orthorhombic HgCsSbSe2S in Cmc2_1 was studied in PET-OMat-S (machine-learned potential), where its average volume per atom equals 33.2 Å^3/atom. rhombohedral ordered Ga0.4Al0.6Sb0.8As0.2 in R3m was studied in DFT-PBE (remark: doubtful: the gap is so narrow that the bands may be crossed or inverted), where its calculated energy band gap equals 0.03 eV. Within DFT-PBEsol, a (100)-oriented monoclinic ordered TiSi0.5Ge0.5 surface in C2/m (slab thickness = 6.5 Å) is found to have a near-Fermi-level density of states (DOS, window half-width ≈ 0.2 eV) of 0.671 states/eV per atom. tetragonal PdSe in P4_2/m was studied in PET-OMat-S (machine-learned potential), where its ΔH_f equals -0.33 eV per atom.